Simulation summary

1. NiAl(110) (clean surface), N atom (bonded to H, N and C) of intact adsorbed benzotriazole, adsorbate coverage of 1.08 per nm²: PBEsol ΔSCF on r2SCAN+rVV10 geometries (remark: not checked against measurements) core-level N 1s binding-energy shift (relative to N bonded to H, C and N in gaseous benzotriazole, after adding the adsorbate-free surface's work function) -1.06 eV
2. amorphous SiO₂ surface with Si-CH₃ species at an areal density of 4.1 nm⁻², N atom (in a molecule with no bond to the surface; bonded to 2 C and Zr; one of 3 alike) of intact adsorbed ZrCp(NMe2)3, adsorbate coverage of 0.69 per nm²: HSE06 ΔSCF on r2SCAN+rVV10 geometries (remark: not checked against measurements; one small patch, and a learned potential made the glass) shift in N 1s binding energy from that of N bonded to 2 C and Zr in tris(dimethylamido)cyclopentadienylzirconium vapour -0.53 eV
3. beta-Si₃N₄ [P6₃/m, No. 176], Ptᵢ, charge 0, atom: N with 3 Si at 1.76 to 1.77 Å and 1 Pt at 2.37 Å, 2.4 Å from the defect: HSE06 ΔSCF on r2SCAN geometries (remark: such values missed their lab check) ΔE_B(N 1s) relative to the same site in the perfect lattice 0.38 eV, N 1s binding energy minus its site-averaged value in the defect-free lattice 0.48 eV
4. bare, unpassivated (-111) surface of the monoclinic polymorph of ZrO₂, N atom (in C2H6N; bonded to 2 C, and to 2 Zr of the surface) of the adsorbed product of the step SiMe3(NMe2) → SiMe3* + NMe2*, adsorbate coverage of 0.75 per nm²: PBEsol ΔSCF on r2SCAN+rVV10 geometries (remark: not checked against measurements; the product may have lower forms) shift in nitrogen 1s binding energy from its value for N bonded to 2 C and one Si in N,N-dimethyltrimethylsilylamine vapour -0.99 eV
5. amorphous HfO2 with 6.7 OH per nm², N atom (bonded to 3 C; one of 2 alike) of intact adsorbed 1,3-dimethylimidazol-2-ylidene, coverage 0.84 per nm²: HSE06 ΔSCF on r2SCAN+rVV10 geometries (remark: not checked against measurements; one small patch, and a learned potential made the glass) core-level N 1s binding-energy shift (relative to N bonded to 3 C in gaseous IMe) -0.09 eV
6. a-Al₂O₃ (7.2 OH/nm²), N atom (bonded to 2 C and Si) of intact adsorbed SiH2(NMe2)2, adsorbate coverage of 0.90 per nm²: PBEsol ΔSCF on r2SCAN+rVV10 geometries (remark: not checked against measurements; one small patch, and a learned potential made the glass; the surface is metastable, as it has a lower form) core-level N 1s binding-energy shift (relative to N bonded to 2 C and Si in gaseous SiH2(NMe2)2) 0.29 eV
7. wurtzite AlN [P63mc], Mg on Al's site next to a vacancy of N, charge 0, atom: N with 3 Al at 1.84 to 1.85 Å and 1 Mg at 2.01 Å, 2.0 Å from the defect: r2SCAN ΔSCF (remark: such values missed their lab check) N 1s core-level binding energy shift from the defect-free crystal -0.71 eV, initial-state contribution to the N 1s core-level shift relative to the perfect crystal -0.66 eV, final-state contribution to the N 1s core-level shift relative to the perfect crystal -0.05 eV
8. bare TiN(100), N atom (in C4H12NSi; bonded to 2 C and Si, and to Ti of the surface) of the adsorbed product of the step SiMe2(NMe2)2 → SiMe2(NMe2)* + NMe2*, coverage 0.86 per nm²: r2SCAN ΔSCF on r2SCAN+rVV10 geometries (remark: not checked against measurements; the product may have lower forms; the hole is probably overscreened in this small cell) N 1s core-level shift relative to N bonded to 2 C and Si in gas-phase SiMe2(NMe2)2 after adding the work function of the adsorbate-free surface -1.44 eV, final-state (screening) part of the N 1s shift (relative to N bonded to 2 C and Si in gaseous SiMe2(NMe2)2, after adding the adsorbate-free surface's work function) -2.15 eV
9. clean Si(100)-p(2×2) surface with asymmetric dimers, N atom (bonded to 3 Si, and to Si of the surface) of intact adsorbed trisilylamine, adsorbate coverage of 0.85 per nm²: HSE06 ΔSCF on r2SCAN+rVV10 geometries (remark: not checked against measurements; at best metastable, as a reacted form is lower) N 1s XPS peak shift in binding energy, referenced to N with 3 bonded Si neighbours in SiH₃(NSi₂H₆) vapour 0.35 eV
10. Ir(111), with a quarter layer of O in fcc hollows (2×2), N atom (bonded to N) of intact adsorbed N2, coverage 0.98 per nm²: r2SCAN ΔSCF on r2SCAN+rVV10 geometries (remark: not checked against measurements) N 1s core-level shift vs. N-bonded N in gaseous N₂ (adsorbate-free surface work function added to the binding energy) -5.19 eV, N 1s BE shift due to initial-state effects (reference: N attached to one N in an isolated N₂ molecule, after addition of the work function of the surface without adsorbate) 0.61 eV, N 1s binding-energy shift due to final-state effects (relative to N bonded to N in N₂ gas, with the adsorbate-free surface's work function added) -5.80 eV
11. uncovered (110) face of molybdenum, N atom (in C2H6N; bonded to 2 C, and to 2 Mo of the surface) of the adsorbed product of the step Ti(NMe2)4 → Ti(NMe2)3* + NMe2*, adsorbate coverage of 0.89 per nm²: r2SCAN ΔSCF on r2SCAN+rVV10 geometries (remark: not checked against measurements; the product may have lower forms) ΔBE(N 1s) relative to N bound to 2 C and Ti in TDMAT vapor, with the surface's pre-adsorption work function φ added 0.29 eV, initial-state part of the N 1s shift (relative to N bonded to 2 C and Ti in gaseous Ti(NMe2)4, after adding the adsorbate-free surface's work function) 2.46 eV, final-state (screening) part of the N 1s shift (relative to N bonded to 2 C and Ti in gaseous Ti(NMe2)4, after adding the adsorbate-free surface's work function) -2.17 eV
12. Si₃N₄/Si(001) interface, N atom (bonded to 3 Si at 1.69 to 1.85 Å; 3.3 Å from the defect's centre; 2.0 Å into the amorphous Si3N4 from the interface) at interstitial H (charge -1; 1.1 Å into the amorphous Si3N4 from the interface) in a stack: HSE06 ΔSCF (remark: atoms' shifts narrowly missed their lab check; one small model of the interface) N 1s binding energy shift relative to the average inside the defect-free amorphous Si₃N₄ -1.51 eV
13. c-BN, v_B–C_N pair, charge -2, atom: N with 3 B at 1.47 to 1.49 Å, 1.7 Å from the defect: r2SCAN ΔSCF (remark: such values missed their lab check) N 1s core-level binding energy shift from the defect-free crystal -3.54 eV, initial-state contribution to the N 1s core-level shift relative to the perfect crystal -3.37 eV, final-state contribution to the N 1s core-level shift relative to the perfect crystal -0.17 eV
14. monoclinic Ga₂O₃, N_O–C_O pair, charge +1, on the O site with 3 Ga at 1.84 to 1.94 Å, atom: N with 1 C at 1.30 Å and 2 Ga at 1.93 to 2.08 Å, part of the defect: PBEsol ΔSCF on r2SCAN geometries (remark: such values missed their lab check) N 1s BE shift referenced to the nitrogen-on-oxygen defect with charge -1 2.66 eV
15. Ru(0001) with one hcp-bound O atom per four top-layer Ru atoms (2×2 periodicity), N atom (in C6H18HfN3; bonded to 2 C and Hf; one of 2 alike) of the adsorbed product of the step Hf(NMe2)4 → Hf(NMe2)3* + NMe2*, adsorbate coverage of 0.99 per nm²: RPBE ΔSCF on r2SCAN+rVV10 geometries (remark: not checked against measurements; the product may have lower forms; the hole is probably overscreened in this small cell) vacuum-referenced N 1s binding-energy shift (work function of the adsorbate-free surface added) vs. N bonded to 2 C and Hf in gas-phase tetrakis(dimethylamino)hafnium -0.15 eV
16. uncovered (111) face of rhodium, N atom (bonded to N, and to 2 Rh of the surface) of intact adsorbed N2O, adsorbate coverage of 1.01 per nm²: PBEsol ΔSCF on r2SCAN+rVV10 geometries (remark: not checked against measurements; at best metastable, as a reacted form is lower) N 1s core-level shift vs. N-bonded N in gaseous N₂O (adsorbate-free surface work function added to the binding energy) -5.50 eV